Calculated properties

baddeleyite-type HfO₂, W(Hf)-S(O) associate by DFT-HSE06 (remark: S_O–W_Hf(+8) may not be converged; the host may rearrange around S_O–W_Hf(+8); a level of S_O–W_Hf may be missing) → total magnetic moment in charge state +8 0 Bohr magnetons
β-Si₃N₄ (space group P6₃/m, No. 176), Oᵢ-V(Si) associate by DFT-HSE06 (remark: v_Si–O_i(-1) can rearrange into a lower defect; v_Si–O_i can rearrange into a lower defect) → total magnetic moment in charge state -1 1 Bohr magnetons
alpha-Al₂O₃, Cl(O)-C(Al) associate by DFT-HSE06 (remark: C_Al–Cl_O(-3) has rearranged away from the named sites; C_Al–Cl_O can rearrange into a lower defect) → total magnetic moment in charge state -3 1 Bohr magnetons
low quartz (SiO₂), Fᵢ-C(O) associate by DFT-HSE06 (remark: C_O–F_i(+3) can rearrange into a lower defect; C_O–F_i(+3) may not be converged; C_O–F_i can rearrange into a lower defect; the host may rearrange around C_O–F_i(+3)) → total magnetic moment in charge state +3 0 Bohr magnetons
monoclinic HfZrO₄ (space group Pc, No. 7), Al(Zr)-Al(Zr) associate, ordered mixed crystal by DFT-HSE06 (remark: the host may rearrange around Al_Zr–Al_Zr(0)) → total magnetic moment in charge state 0 0 Bohr magnetons
wurtzite GaN (space group P63mc), Mg on Ga's site next to a vacancy of Ga by DFT-HSE06 (remark: Mg_Ga–v_Ga can rearrange into a lower defect; another spin is within 0.1 eV) → total magnetic moment in charge state -1 3 Bohr magnetons
zinc-blende GaAs (space group F-43m), As on Ga's site next to As on Ga's site by DFT-HSE06 (remark: the host may rearrange around As_Ga–As_Ga(0)) → total magnetic moment in charge state 0 0 Bohr magnetons
monoclinic InGaZnO₄ (space group P2/m, No. 10), Sn(Ga)-Mg(Zn) associate, ordered mixed crystal by DFT-HSE06 → total magnetic moment in charge state +1 0 Bohr magnetons
Si, V(Si)-C(Si) associate by DFT-HSE06 (remark: another spin is within 0.1 eV) → total magnetic moment in charge state 0 0 Bohr magnetons, total magnetic moment in charge state -2 0 Bohr magnetons
Ge, Fᵢ-P(Ge) associate by DFT-HSE06 → total magnetic moment in charge state 0 0 Bohr magnetons
cubic Sc₂O₃, Zr(Sc)-N(O) associate by DFT-HSE06 (remark: N_O–Zr_Sc(+5) has rearranged away from the named sites; N_O–Zr_Sc(+5) may not be converged) → total magnetic moment in charge state +5 1 Bohr magnetons
4H-SiC (space group P6₃mc, No. 186), P(Si)-P(Si) associate by DFT-HSE06 → total magnetic moment in charge state +2 0 Bohr magnetons, total magnetic moment in charge state +1 1 Bohr magnetons, total magnetic moment in charge state 0 0 Bohr magnetons